DFT results

| compound | symmetry | observed | method | superconducting critical temperature T_c (anisotropic Migdal–Eliashberg) [K] |
|---|---|---|---|---|
| Co4ZrY | F-43m | - | anisotropic Eliashberg theory in PBEsol | 0.0 |
| PdNb3 | Pm-3n | - | anisotropic Eliashberg theory in PBEsol | 20.5 |
| Pd2CoTe2 | C2 | - | anisotropic Eliashberg theory in PBEsol | 0.2 |
| Ru7B3 | P63mc | superconducting temperature 2.58 K | anisotropic Eliashberg theory in PBEsol | 14.1 |